First-principles data

cubic Pb3ZnS4 (#215); DFT (LDA); heat of formation -0.40 eV per atom
tetragonal Ta2MoWCo8 (#115); DFT-PBEsol; heat of formation -0.13 eV per atom
tetragonal TaCo2Ga (#123); PET-OMat-S (machine-learned potential); heat of formation -0.20 eV per atom
hexagonal KBaMo6Te6 (#174); DFT-PBEsol; heat of formation -0.56 eV per atom
tetragonal Au3Mg4 (#139); DFT-HSE06; heat of formation -0.44 eV per atom
trigonal TaW3S3Se5 (#156); HSE06+D3(BJ) (remark: doubtful: it includes the strain energy of another functional's geometry); heat of formation -0.79 eV per atom
Lu4FeMg3 (P4/mmm); DFT-HSE06; heat of formation 0.05 eV per atom
tetragonal Ir8Li3HgGe4 (#139); PET-OMAD-S (machine-learned potential); heat of formation -0.11 eV per atom
trigonal Nb5CrC3N3 (#156); DFT-r2SCAN; heat of formation -0.69 eV per atom
trigonal Be3Mg3SeTe5 (#156); DFT-r2SCAN; heat of formation -0.76 eV per atom
monoclinic HfZrTiS3Se3 (#8); r2SCAN+D3(BJ); heat of formation -1.62 eV per atom
tetragonal MgAg2F8 (#97); DFT (LDA); heat of formation -2.04 eV per atom
La2Co (R-3m); DFT-r2SCAN; heat of formation 0.03 eV per atom
tetragonal MoAu3 (#139); DFT-PBEsol; heat of formation 0.32 eV per atom
hexagonal WO3 (#191); rVV10; heat of formation -1.97 eV per atom [experiment: WO3 (monoclinic, P21/c): formation enthalpy = -842.7 kJ/mol (298 K)]
trigonal TiZrTaSe6 (#156); rVV10; heat of formation -1.02 eV per atom